First-principles data

compound; symmetry; functional; calculated band gap with SOC [eV]
hexagonal Sr2Au2BiP; P-6m2, No. 187; DFT-HSE06; 0.00
Sc3Te2; Pnma; DFT-HSE06; 0.00
orthorhombic AuAs2; Pnnm, No. 58; DFT-r2SCAN; 0.00
orthorhombic GaCmO3; Pnma, No. 62; DFT-r2SCAN; 3.03
tetragonal Sc2TaIr5B2; P4/mbm, No. 127; DFT-r2SCAN; 0.00
cubic Pt2B; Fm-3m, No. 225; DFT-r2SCAN; 0.00
orthorhombic CeCoOs; Imma, No. 74; DFT-r2SCAN; 0.00
rhombohedral Sc3Hf4TaN8; R-3m, No. 166; DFT-HSE06; 0.00
CoNi2PtN; P4/mmm; DFT-r2SCAN; 0.00
orthorhombic La2Mg4CoPt; Amm2, No. 38; DFT-r2SCAN; 0.00
PtTe5; Cmmm; r2SCAN+rVV10; 0.00
hexagonal Hf2Mn3Si; P63/mmc, No. 194; DFT-r2SCAN; 0.00
hexagonal ZrAuIn; P63mc, No. 186; DFT-r2SCAN; 0.00
tetragonal Pt5AlSb; P4/mmm, No. 123; DFT-HSE06; 0.00
Ta2RuPd; P4/mmm; DFT-r2SCAN; 0.00
AuGeTe; P3m1; DFT-r2SCAN; 0.00
tetragonal Y5BiTe4; I4/mmm, No. 139; r2SCAN+rVV10; 0.00
orthorhombic CsNiNp2S4; Cmcm, No. 63; DFT-r2SCAN; 0.00
orthorhombic RhPd14Sn; Amm2, No. 38; DFT-r2SCAN; 0.00
tetragonal CuAu6Zn2; P42/mnm, No. 136; DFT-r2SCAN; 0.00
monoclinic La6Bi3Te2Se; C2/m, No. 12; r2SCAN+rVV10; 0.00
tetragonal IrPdP; P4/nmm, No. 129; DFT-HSE06; 0.00
tetragonal BaPt2InSn; P4/nmm, No. 129; DFT-r2SCAN; 0.00
YbAuSi; Imm2; DFT-r2SCAN; 0.00